Calculated properties

| Formula | System | Method | Remark | Result |
|---|---|---|---|---|
| 5-fold site on the ScF₃(100) surface | ligand transfer F* + SiCl(CH3)3 → Cl* + SiF(CH3)3, which hands Cl to a top Sc atom (originally bonded to 5 F), 1.62 nm² surface cell | rev-vdW-DF2//r2SCAN+rVV10 | not checked against measurements | lowest bound-state energy found, referenced to the separated reactants -1.44 eV; E(separated products) − E(most strongly bound state found) 1.22 eV |
| α-AlF3(01-12) with one added AlF3 unit | ligand transfer F* + Sn(acac)2 → acac* + SnF(acac), which hands acac to the added Al atom (originally bonded to 5 F), 1.92 nm² cell | r2SCAN+rVV10 | not checked against measurements | lowest bound-state energy found, referenced to the separated reactants -3.24 eV |